Formula	Symmetry	System	Method	Remark	Result
AlTa₃B₈	P6/mmm, no. 191	Cl_B center (site 1 of 2), 12.5% Cl-doped	v2-sregTM	doubtful: the average over energy may be far from the value at the Fermi level itself, and can even change the other way	density of states within about 0.4 eV of the Fermi energy 0.265 states/eV per atom
Hf3TiNi2Si4	Amm2	-	r2SCAN	-	density of states within about 0.4 eV of the Fermi energy 0.405 states/eV per atom; polycrystalline shear modulus in the Voigt-Reuss-Hill approximation 104.4 GPa; E_Hill 259.8 GPa; mixing energy relative to Ti₂NiSi₂ and Hf₂NiSi₂ in the P4/mbm structure 0.781 meV/atom; Poisson's ratio (Hill) 0.245; longitudinal acoustic velocity (polycrystalline average) 5.870 km s⁻¹
SnGe2Se2Te	Cmc21	(010) surface, 9.1 Å film	HSE06	-	ionization potential 4.70 eV
LaAg3In2	P63/mmc	neutral La vacancy, 36-atom cell	r²SCAN+rVV10	doubtful	density of states within about 0.4 eV of the Fermi energy 0.429 states/eV per atom